DFT results

According to CAM-B3LYP, In2Al2PAs3 [P3m1, #156] has an atomic volume of 24.9 Å3/atom.

According to r2SCAN, InS [Pnnm, #58] (+1% biaxial strain in the (100) plane) has a first-shell S bond distance (max.) of 2.568 Å and a relative change in the (100) interplanar spacing of -2.116 %.

According to OFR2, AlLaZnIn2 [I-4m2, #119] has a calculated energy band gap of 0.00 eV.

At the PBEsol level, Ga5P3AsSb [R3m, #160] shows a softest optical mode frequency at q = 0 (negative if unstable) of 39.11 cm^-1.

At the HSE06 level, Pb3S2Se [I4/mmm] (at 1 GPa) shows an atomic volume of 27.0 Å3/atom.

According to r2SCAN, LaYGe2 [Amm2, #38] has a total EPC strength λ of 0.462 and an electron mean free path at room temperature of 4.159 nm.

According to PET-OMAD-S (machine-learned potential), SrCaAuSb [F-43m, #216] has an incompressibility of 45 GPa.

At the HSE06 level, Cs2KMoBr3F3 [Fmm2, #42] (remark: doubtful: the cell and its end members may not have kept one structure) shows a mixing energy relative to Cs2KMoBr6 and Cs2KMoF6 in the Fm-3m structure of 48.85 meV per atom.

According to LAK, Cs2Sb2SSe3 [P1] has an atomic volume of 40.8 Å3/atom.

At the SG4 level, KGeP [R3m, #160] shows an elastic stiffness constant C13 of 15.65 GPa, an elastic stiffness constant C33 of 74.04 GPa, an elastic stiffness constant C44 of 21.57 GPa, a Poisson's ratio (Voigt–Reuss–Hill average) of 0.225, a v_L (polycrystal) of 4.865 km s⁻¹ and a S-wave velocity of the polycrystalline material of 2.897 km s⁻¹.

At the r2SCAN level, TaAl2 [Pmmn, #59] shows a DOS near E_F (about ±0.2 eV) of 0.481 states/eV per atom, a direction-averaged Drude plasma frequency of 6.199 eV and a direction-averaged resistivity scaling figure of merit (ρ_0λ) of 9.493 10⁻¹⁶ Ω m².

At the PET-OMAD-S+D3(BJ) (machine-learned potential) level, Li2BaSrSb2 [P-3m1, #164] shows an atomic volume of 26.9 Å3/atom.